Computed values

r²SCAN+rVV10 gives CdCs$_2$Np$_3$S$_8$ (Cm) a mean Bader basin volume (Cs) of 39.6 Å³, a mean Bader basin volume (Cd) of 18.1 Å³, a mean Bader basin volume (Np) of 19.1 Å³ and a mean Bader basin volume (S) of 32.9 Å³. r²SCAN+rVV10 gives AgBiCa (P-62m) a states at the Fermi level of 0.005 per eV per atom.